First-principles data

ωB97M-V//r2SCAN+rVV10 run on amorphous SiO2 slab terminated by 4.1 F per nm², (dimethylamino)trimethylsilane adsorbed, A = 1.45 nm² per cell (remark: not checked against measurements; one patch of a glass that a learned potential made; the slab has a lower form) finished: molecular adsorption energy (negative if bound) = -0.72 eV
optB88-vdW//r2SCAN+rVV10 run on bare TiN(100), pyrrole adsorbed, 1.16 nm² cell (remark: not checked against measurements) finished: molecular adsorption energy (negative if bound) = -0.77 eV
optB88-vdW//r2SCAN+rVV10 run on amorphous HfO2 with 6.7 OH/nm², (cyclopentadienyl)tris(dimethylamido)hafnium adsorbed on a full inhibitor layer of butylamine (bound by BuNH2 + OH* → C4H10N* + H2O; 4.2 per nm²), less one molecule per cell,, A = 1.19 nm² per cell (remark: not checked against measurements; one patch of a glass that a learned potential made) finished: molecular adsorption energy (negative if bound) = -1.08 eV
rev-vdW-DF2//r2SCAN+rVV10 run on 4H-SiC(0001), with one OH on each top Si atom, aniline adsorbed, 0.98 nm² cell (remark: not checked against measurements; on the hexagonally stacked one of this polytype's two terraces) finished: molecular adsorption energy (negative if bound) = -0.55 eV
r2SCAN+rVV10 run on clean (111) surface of copper, HfCl4 adsorbed, A = 0.88 nm² per cell finished: molecular adsorption energy (negative if bound) = -1.24 eV
optB88-vdW//r2SCAN+rVV10 run on clean (0001) surface of ruthenium, tetrakis(ethylmethylamido)hafnium adsorbed on a full inhibitor layer of bis(dimethylamino)dimethylsilane (bound by SiMe2(NMe2)2 → SiC6H17N2* + ½ H2; 1.9 per nm²), A = 1.57 nm² per cell (remark: not checked against measurements) finished: molecular adsorption energy (negative if bound) = -1.06 eV
HSE06-D3(BJ)//r2SCAN+rVV10 run on Mo native oxide, modeled as a-MoO3 with 4.1 OH/nm², HfCl4 adsorbed on a full inhibitor layer of 3-hexyne (bound by hexyne + H* → C6H11*; 2.7 per nm²), A = 1.46 nm² per cell (remark: not checked against measurements; one patch of a glass that a learned potential made) finished: molecular adsorption energy (negative if bound) = -0.95 eV
optB88-vdW//r2SCAN+rVV10 run on NH2/NH-terminated amorphous Si3N4 (4.3 NH2/nm², 4.3 NH/nm²), Mo(CO)6 adsorbed on a full inhibitor layer of 1,2,4-triazole (bound by triazole + NH2* → C2H2N3* + NH3; 3.4 per nm²), A = 1.16 nm² per cell (remark: not checked against measurements; one patch of a glass that a learned potential made; the slab has a lower form) finished: molecular adsorption energy (negative if bound) = -0.80 eV
r2SCAN+rVV10 run on bare C54-TiSi2(001), bis(cyclopentadienyl)ruthenium adsorbed, 1.57 nm² cell (remark: not checked against measurements; includes a rearrangement of the surface; the adsorbed molecule has a nearly broken bond; the slab has a lower form) finished: molecular adsorption energy (negative if bound) = -2.24 eV
rev-vdW-DF2//r2SCAN+rVV10 run on clean (110) surface of tungsten, methoxo(methyl)bis(methylcyclopentadienyl)hafnium adsorbed on a full inhibitor layer of acetylacetone (enol) (bound by Hacac → C5H7O2* + ½ H2; 2.7 per nm²), less one molecule per cell,, A = 1.48 nm² per cell (remark: not checked against measurements) finished: molecular adsorption energy (negative if bound) = -1.35 eV
optB88-vdW//r2SCAN+rVV10 run on amorphous TiO2 with 4.1 OH/nm², HfCl4 adsorbed on a full inhibitor layer of bis(dimethylamino)dimethylsilane (bound by SiMe2(NMe2)2 + H* → SiC4H12N* + C2H7N; 2.0 per nm²), A = 1.46 nm² per cell (remark: not checked against measurements; one patch of a glass that a learned potential made) finished: molecular adsorption energy (negative if bound) = -1.22 eV
r2SCAN+rVV10 run on clean (110) surface of molybdenum, H2 adsorbed, A = 1.12 nm² per cell finished: molecular adsorption energy (negative if bound) = -0.50 eV
ωB97M-V//r2SCAN+rVV10 run on Si(110), with one H on each top Si atom, BCl3 adsorbed, 1.25 nm² cell (remark: not checked against measurements) finished: molecular adsorption energy (negative if bound) = -0.34 eV
rev-vdW-DF2//r2SCAN+rVV10 run on bare tetragonal W2N(001), of the β-Mo2N type, RuO4 adsorbed, A = 1.46 nm² per cell (remark: not checked against measurements; its electronic state is in doubt; the slab has a lower form) finished: molecular adsorption energy (negative if bound) = -10.11 eV
r2SCAN+rVV10 run on amorphous Al2O3 with 7.2 OH/nm², MoCl5 adsorbed on a full inhibitor layer of acetic acid (bound by AcOH + OH* → C2H3O2* + H2O; 5.4 per nm²), A = 1.11 nm² per cell (remark: not checked against measurements; one patch of a glass that a learned potential made; the reference layer relaxed to a lower form; the slab has a lower form) finished: molecular adsorption energy (negative if bound) = -1.28 eV
rev-vdW-DF2//r2SCAN+rVV10 run on hydroxylated m-ZrO2(-111), bridging OH coverage 4.5 nm⁻², tetrakis(dimethylamido)molybdenum adsorbed, A = 1.33 nm² per cell (remark: not checked against measurements; includes a rearrangement of the surface) finished: molecular adsorption energy (negative if bound) = -0.98 eV